Calculated properties

A neutral vacant nitrogen site in N₂NbTi [Pmmn, no. 59] was studied in r²SCAN, where its ΔM_tot per vacancy equals 0.00 Bohr magnetons.

Within r²SCAN+U, a neutral vacant vanadium site in Mn₅O₁₂V₄ [C2/c, no. 15] is found to have a ΔM_tot per vacancy of 1 Bohr magnetons.